One triplet O2 molecule in La2Si2O7 glass (at one cell's bottleneck, in a ring of 2 La, 2 Si and 4 O atoms, centred 2 Å from the nearest atom of the undisturbed glass, closest contact O to O 2.37 Å) was studied in transition-state theory on r²SCAN+rVV10 (remark: not checked against measurements; a learned potential made the glass; bonds of the glass change; the search can miss sites where the gas takes an electron or reacts; a lower path may be missing; uncertain by an order of magnitude or more; a real film may be far more permeable), where its decimal logarithm of the permeability P (mol m⁻¹ s⁻¹ Pa⁻¹) of that simulation cell in the dilute-gas limit at 25 °C equals -46.5, its decimal logarithm of the permeability P (mol m⁻¹ s⁻¹ Pa⁻¹) of that simulation cell in the dilute-gas limit at 200 °C equals -35.2, its decimal logarithm of the permeability P (mol m⁻¹ s⁻¹ Pa⁻¹) of that simulation cell in the dilute-gas limit at 400 °C equals -29.4 and its decimal logarithm of the permeability P (mol m⁻¹ s⁻¹ Pa⁻¹) of that simulation cell in the dilute-gas limit at 900 °C equals -23.4.

Within PBEsol on HSE06 geometries, interstitial H (charge -1; 0.2 Å into the amorphous SiO2 from the interface at the C face (000-1) of 4H-SiC; nearest its centre are H at 0.0 Å, C at 1.1 Å and O at 2.2 Å) in a stack of nitrogen-containing SiO2 on the ±(0001) surfaces of 4H-SiC (remark: atoms' shifts narrowly missed their lab check; one small model of the interface; atoms move off their sites) is found to have a defect-induced Si 2p core-level binding-energy shift without final-state effects, for an individual atom 3.4 Å from the defect centre of -0.37 eV, a defect-induced Si 2p core-level binding-energy shift without final-state effects, for an individual atom 3.5 Å from the defect centre of -0.28 eV and a defect-induced O 1s core-level binding-energy shift without final-state effects, for an individual atom 3.5 Å from the defect centre of -0.33 eV.

Within optB86b-vdW, a bilayer of boron phosphide on WSSe (S-W-Se from the bottom) in AbA Ba stacking (sites lettered from the bottom, anions in capitals, strained to a common lattice) (remark: not checked against measurements) is found to have a ΔV (top vacuum − bottom vacuum) of 784.0 mV, an interlayer shear mode frequency in the rigid-layer approximation of 12.5 cm-1 and a layer-breathing mode (LBM) frequency for rigid layers of 51.9 cm-1.

Within r²SCAN+rVV10, interstitial H near the interface of amorphous SiO2 on monolayer MoS2 (0.4 Å into the monolayer MoS2 from interface 1, bonded to 1 O at charge +1, bonded to 1 H at charge -1, Fermi level at the VBM of monolayer MoS2, against H2 molecules) (remark: one site in one model; includes a wider rearrangement of the stack; its depth differs with its charge; not checked against measurements) is found to have an E^f (q = +1) of 0.02 eV.

The band of the wag of NH2 bonded to Si (one mode per cell) at the reacting site before the step N-H* + N-Hf(NH2)3* → (N)2Hf(NH2)2* + NH3 (earlier: HfCl4 binds at N-H and loses Cl as HCl, then NH3 replaces the grafted group's Cl with NH2, releasing HCl (three times)) on β-Si3N4(0001) with 6.0 NH2 and 6.0 NH per nm² (1.5 nm² cell) was studied in PBEsol (remark: such values missed their lab check in r2SCAN+rVV10; less sure, as it couples to atoms that were held), where its harmonic vibrational frequency equals 744 cm-1.

Within r2SCAN, Al on Ge's site next to interstitial H in diamond-cubic Ge [Fd-3m] (at the measured lattice, charge 0, Cs symmetry, atom: the defect's H, with 1 Ge and 1 Al as neighbours) (remark: the cell may be too small) is found to have an Einstein wavenumber ν̃_E in the stiffest direction with the remaining atoms held fixed of 2103 cm-1, a single-atom vibrational frequency along the axis of intermediate stiffness with all other atoms frozen of 608 cm-1 and a lowest principal Einstein frequency of the atom with the rest of the lattice held fixed of 314 cm-1.

Within DD-r²SCAN, Zr on Al's site next to Zr on Al's site in wurtzite AlN [P63mc] (in its lowest form at each charge) (remark: not checked against measurements) is found to have a relaxation volume for q = +1, EF at the VBM of 18.5 Å³, a relaxation volume for q = +1, EF at the CBM of 25.5 Å³, a ∂E^f/∂ε_biax, (001) plane, tensile ε > 0, q = +1, EF = VBM of -335 meV/%, a dE_f/dε for uniaxial stress ∥ [100] (ε > 0 in tension, q = +1, EF = E_VBM, min. over orientations) of -134 meV/% and a maximum strain derivative of the defect formation energy over orientations, uniaxial tension along [100], charge state +1, Fermi level at the VBM of -90 meV/%.

An ordered monolayer of the carboxylic acid C11H5F17O2 (R-COOH → RCOO* + ½ H2, R = 1H,1H,2H,2H-perfluorodecyl) on clean rhodium (111) surface (2.68 molecules/nm², 1 per cell) was studied in rev-vdW-DF2 (remark: this kind of calculation missed its lab check; such tilts were far too large), where its angle between the chain axis and the surface normal equals 48 deg.

A Cl atom (bonded to 3 Ta of the surface; one of 3 alike) of reacted SiCl4 (split into ClSi (on Ta) and 3 × Cl (on Ta)) on bare Ta(110) surface (coverage = 0.81/nm2) was studied in r²SCAN on r²SCAN+rVV10 geometries (remark: other products may be lower), where its initial-state Bader charge of Cl (no core hole) equals -0.70 e, its final-state Bader charge of Cl, including the core-hole charge equals -0.15 e, its increase in the adsorbate's Bader electron population with the core hole (an overestimate of the charge transfer) equals 0.53 and its CLS_max − CLS_min for Cl 2p3/2 over like atoms (initial state) equals 0.13 eV.

the sublimation 1/2 Zr2(C6H15NSi)2(NMe2)4(s) → ZrC10H27N3Si(g) (C6H15NSi has SMILES CC[Si]([N-2])(CC)CC) (molecular solid, space group: P21/c, formula units per primitive cell: 2, packing: hypothetical, from the Ti analog) was studied in rev-vdW-DF2 (remark: this method missed its lab check on differences between like compounds; probably too high, as the crystal has no thermal expansion or disorder), where its entropy change on sublimation at 298 K and 1 bar equals 258 J/(mol K).

Fe_2 on single-layer WS2 (most stable configuration found, no reaction with the surface) was studied in r²SCAN+rVV10 (remark: this method missed its lab check; rests on an intact structure that is metastable against reacting with the surface), where its island binding energy per atom with respect to well-separated adatoms (> 0 if bound) equals 0.23 eV, its dissociation energy for loss of one atom as an isolated adatom equals 0.46 eV, its excess energy per atom relative to the bulk metal equals 3.01 eV and its binding energy per atom relative to free atoms (positive = bound) equals 1.88 eV.

Within BEEF-vdW on rescaled rev-vdW-DF2 geometries, subsurface S interstitial at the Si-terminated ZrSi2(021) surface (cell axes with c < a < b, S density 1.6 nm⁻², best site from 0 to 2.58 Å into the slab) (remark: the same calculation in rev-vdW-DF2 missed its lab check on pure metals; metastable, as a structure with a displaced host atom lies over 1 eV lower) is found to have an energy change on absorbing S from H2S(g) and releasing H2(g) (negative if energetically favourable) of 2.61 eV and an E_rel with respect to S_ads of 4.61 eV.